First-principles data

compound	space group	method	remark	result
AgIn$_3$P$_2$Se$_2$	P$\bar{4}$m2	HSE06+D3	-	calculated band gap 1.06 eV
MnIn$_{15}$Te$_7$Se$_{16}$Cl	Cm	r2SCAN+rVV10	the magnetic order is undecided	magnetization M 0.12 μ_B/atom
K$_3$Y$_2$(AsO$_4$)$_3$	Ia$\bar{3}$d	HSE06	-	calculated minimum vertical gap between the valence and conduction bands 5.51 eV; calculated density 4.00 g/cc
YRh$_2$Si$_2$	I4/mmm	r²SCAN	-	magnetization M 0.00 μ_B/atom